r2SCAN run on BaTa2O6 in P-31m, #162 finished: density ρ = 7.02 g/cc, energy above the lowest-energy combination of other phases = 17 meV atom⁻¹, energy of cohesion = 7.15 eV per atom; vs expt.: BaTa2O6 (hexagonal, P6/mmm): density 7.65 g/cm³ (experimental density)
r2SCAN run on Y2PdSn6(010) slab in Cmmm, #65 finished: surface energy σ = 0.86 J m-2
r2SCAN+rVV10 run on CsLiSn2 in P1 finished: density ρ = 4.51 g/cc, energy above the lowest-energy combination of other phases = 50 meV atom⁻¹, energy of cohesion = 2.69 eV per atom
r2SCAN run on Li4Pt21Cu14 in C2/m, #12 finished: shear elastic modulus = 78 GPa, modulus of elasticity = 207 GPa
r2SCAN run on CuTcO4(100) slab in I-4, #82 finished: energy of adsorption of H2O at a metal or metalloid ion site = -0.56 eV, energy of adsorption of NH3 at a metal or metalloid ion site = -0.97 eV, cation-site adsorption energy of H2O relative to that of NH3 = 0.41 eV
r2SCAN+rVV10 run on YCrB4 in Pbam, #55 finished: formation energy per atom = -0.72 eV per atom
r2SCAN, against HSE06's band edges run on HfOSe in P2_13, #198, point defect As_Se finished: defect emission peak energy = 2.11 eV, classical capture barrier = 2.80 eV
r2SCAN+rVV10 run on ordered Mg0.2Hg0.8S in I-4m2, #119 finished: density ρ = 6.57 g/cc, energy above the lowest-energy combination of other phases = 50 meV atom⁻¹, energy of cohesion = 2.50 eV per atom
r2SCAN run on Li2ScZrPd2 in P4mm, #99 finished: theoretical bandgap energy = 0.00 eV
r2SCAN run on Ta2O5(11-2) slab in C2/c, #15 finished: surface energy σ = 0.63 J m-2
r2SCAN+rVV10 run on Na3CdOF3 in P4/mmm finished: density ρ = 4.32 g/cc, energy above the lowest-energy combination of other phases = 44 meV atom⁻¹, energy of cohesion = 3.80 eV per atom
r2SCAN run on RhPO4 in Imma, (110) surface finished: surface energy σ = 1.12 J m-2
r2SCAN run on RbHf2Zr2N5 in P63/mmc finished: elongation of the Wulff shape = 1, proportion of the equilibrium particle surface occupied by the dominant facet type = 74 %, Wulff-averaged surface energy = 0.83 J m-2
r2SCAN run on Ni3Rh2(110) slab in Immm, #71 finished: surface energy σ = 1.98 J m-2
r2SCAN run on ordered Co3Ge0.5Si0.5 in R-3m, #166 finished: mean atomic volume = 11.0 Å³ per atom
r2SCAN run on BaTiF6 in R-3, #148 finished: net magnetic moment μ = 0.00 μ_B/atom
r2SCAN run on La2CoScO6 in P21/c, (100) surface, no spin finished: surface energy σ = 1.49 J m-2
r2SCAN+rVV10 run on ordered RbSe0.25S0.75 in P31m, #157 finished: density ρ = 3.08 g/cc, energy above the lowest-energy combination of other phases = 9 meV atom⁻¹, energy of cohesion = 3.01 eV per atom
r2SCANh run on KLiMnAs2O6 in P2_1, #4 finished: theoretical bandgap energy = 4.18 eV
r2SCAN run on K3Ir9In3Sn8 in R32, #155 finished: net magnetic moment μ = 0.00 μ_B/atom
r2SCAN run on LiCuZnTe2(113) slab in P-4m2, #115 finished: surface energy σ = 0.29 J m-2
PBEsol run on Mo2ZnN in P6_3/mmc, #194 finished: compression modulus = 236 GPa
RPBE run on SrRuGe3(100) slab in I4mm, #107 finished: RPBE ΔE_ads(*H) = -0.22 eV
r2SCAN run on Sc4Ru7As6 in Im-3m, #229 (remark: the magnetic order is undecided) finished: maximum local magnetic moment = 0.10 μ_B, μ0M = 0.03 T, modulus of the electron spin polarization P(EF) = 26 %, energy gain of the FM state over the most stable alternative spin configuration = 0.0 meV per magnetic atom